Simulation summary

formula	symmetry	case	theory	remark	result	lab value
ferrite (Fe)	-	-	optB88-vdW	-	magnetic moment 2.21 μB/atom	saturation moment per atom = 2.2 μB (bulk)
Pd1 Pt1 Se4	P2$_1$/c, no. 14	-	LDA	doubtful: it includes the strain energy of another functional's geometry	formation energy -0.25 eV/atom	-
(11$\bar{2}$0)-oriented Au1 Pt1 surface	P$\bar{6}$m2, no. 187	8.3-Å-thick slab	r2SCAN	doubtful	density of states within about 0.2 eV of the Fermi level 0.736 states/eV per atom	-
Bi2Sb2Se3TeS2	Pm	-	PET-MAD-S 1.6+D3(BJ) (machine-learned potential)	-	formation energy -0.35 eV/atom	-